Calculated properties

According to SevenNet-l3i5 (machine-learned potential), the (11-20) facet of rhombohedral ZnCo2Y in R3m (4.0 Å thick) has a surface energy per unit area of 1.33 J/m^2.